Calculated properties

(101)-oriented In₃CsO₅ surface in Pnma; r2SCAN meta-GGA; energy change upon H₂O adsorption on a metal or metalloid ion: -1.19 eV; energy change upon CO adsorption on a metal or metalloid ion: -0.26 eV; ΔΔE_ads(CO − H₂O) at a metal/metalloid ion site: 0.93 eV
TaPt6Zn in Fm-3m; r2SCAN meta-GGA; net magnetic moment μ: 0.00 Bohr magnetons per atom
CdMg₂S₃ in Cc; r2SCAN+rVV10; ΔHf: -1.36 eV atom⁻¹
Ba₂GeSe₄ in P2₁/m; r2SCAN+rVV10; lowest formation energy of an AB + BA antisite defect pair: 4.62 eV
luzonite-type In₀.₇₅Ga₀.₂₅As in P-43m, hydrogen interstitial; a hydrogen-like model (on r2SCAN+rVV10's band mass) (remark: a hydrogen-like estimate); depth of the defect's deepest level from the nearer band edge: 0.00 eV; EC − ED: 0.00 eV
Li₂Sn₃P₄O₁₄ in P-1; HSE06 hybrid DFT; theoretical band gap: 3.91 eV
Hf2Co3Si4 in Pbcn; r2SCAN meta-GGA; mean E_vac for a set of vacancies: 1.80 eV
PdMoZr₂ in Fm-3m; r2SCAN meta-GGA; theoretical density: 8.71 g cm⁻³; formation energy with respect to competing phases: 61 meV/atom; cohesive energy: 5.62 eV atom⁻¹; total DOS at the Fermi energy: 0.43 per eV per atom
KNd2CuS4 in Cmcm, (130) surface; r2SCAN+rVV10 (remark: 4f levels left out); valence band maximum below the vacuum level: 4.38 eV
NpO2F2 in R-3m; r2SCAN+rVV10; average volume per atom: 15.1 Å3/atom
(10-13)-oriented Sc₄SbS₃ surface in P6₃/mmc; r2SCAN meta-GGA; γ_surf: 0.93 J/m^2
wurtzite ZnTe in P6₃mc, hydrogen interstitial; the study of a defect in DD-RSH-CAM (with r2SCAN+rVV10's lattice and size correction); defect acceptor ionization energy EA − EV from DD-RSH-CAM: 1.19 eV; DD-RSH-CAM energy separation between the deepest defect level and the nearer of the VBM and CBM: 1.19 eV; Hi donor transition level below the CBM, calculated with DD-RSH-CAM: 1.64 eV; DD-RSH-CAM formation energy of H_i⁺ at the VBM referenced to H₂ gas: 1.44 eV
Fe2Al3 in I4/mmm, (001) surface; BEEF-vdW, on RPBE's structures; H adsorption energy (BEEF-vdW): -0.07 eV; N adsorption energy (BEEF-vdW): -0.43 eV; difference in adsorption energies ΔE_ads(H) − ΔE_ads(N) at the BEEF-vdW level: 0.37 eV
(0001)-oriented SnAu₆Pd₁₂ surface in R-3; r2SCAN meta-GGA (remark: on (0001), next to Pd); r²SCAN barrier height ΔE‡ for dissociating adsorbed H₂O: 1.15 eV; r2SCAN activation energy for H₂O dissociation from the gas phase: 0.72 eV; adsorption energy ΔE_ads of H₂O dissociated into neighboring fragments, calculated with r2SCAN: 0.03 eV; energy of the H₂O dissociation transition state with the r2SCAN functional: 0.725 eV
CuAlTeSe in Cc; HSE06+D3; theoretical smallest direct band-gap energy Eg,dir: 2.41 eV; theoretical electronic band gap Eg with SOC included: 2.30 eV; theoretical density: 5.25 g cm⁻³; formation energy with respect to competing phases: 16 meV/atom
Ga2GeTe in I-42d; rev-vdW-DF2; average volume per atom: 27.2 Å3/atom
GaTi3N2 in P63/mmc, interstitial C; r2SCAN meta-GGA; binding energy of a single interstitial C atom: -1.89 eV; volume occupied by a single inserted C atom: 6.6 Å3; change in total cell magnetisation on addition of one carbon atom: 0.00 μ_B
Ga₃Ca₃N₅ in P-1; HSE06 hybrid DFT; theoretical smallest direct band-gap energy Eg,dir: 2.97 eV; theoretical electronic band gap Eg with SOC included: 2.97 eV
Y5Rh2Te2 in Cmce; r2SCAN meta-GGA; bulk modulus B0: 67 GPa
CsTmW2O8 in P-3m1; the study of doping limits (r2SCAN, against HSE06's band edges); Fermi-level limit for hole doping, measured upward from the top of the valence band: 2.48 eV
weberite-type TaY₃O₇ in C222₁, no spin; r2SCAN meta-GGA; theoretical density: 6.35 g cm⁻³; cohesive energy: 7.37 eV atom⁻¹
(210)-oriented Ga₂Pt₂Ca₃ surface in Pbcm; r2SCAN meta-GGA; workfunction: 2.99 eV
ZnAu₃Cu₄ in P4/mmm; r2SCAN meta-GGA; average volume per atom: 14.1 Å3/atom
δ-SrSiO₃; r2SCAN+rVV10; theoretical density: 3.90 g cm⁻³; formation energy with respect to competing phases: 11 meV/atom; cohesive energy: 6.36 eV atom⁻¹ [expt.: SrSiO3 (monoclinic, C2/c): density = 3.65 g/cm³]
InTeS in P21/c; r2SCAN+rVV10; average volume per atom: 32.1 Å3/atom
Ba3Nb2O7 in I4/mmm; HSE06 hybrid DFT; theoretical band gap: 0.00 eV
(110)-oriented Mg₇Si₈O₂₄ surface in C2/m; r2SCAN meta-GGA; γ_surf: 1.05 J/m^2
Ba8Sr8Ca7ZnMo8O48 in F-43m; HSE06 hybrid DFT; theoretical band gap: 3.41 eV
ordered SnSe₀.₇₅S₀.₂₅ in R3m; HSE06 hybrid DFT; ΔHf: -0.39 eV atom⁻¹
Ga₃LaBaO₇ in Cmm2, neutral vacancy on the oxygen sublattice; HSE06 hybrid DFT; change in total supercell magnetisation on introducing a vacancy: 0.00 μ_B
Bi₂Rb₃I₆Cl₃ in P-3m1; HSE06 hybrid DFT; theoretical band gap: 2.62 eV
Fe2Co3Ge in P-3m1; r2SCAN meta-GGA; surface energy γ of the lowest-energy face in its most stable termination: 1.54 J/m^2; work function Φ for the most stable facet and termination: 4.56 eV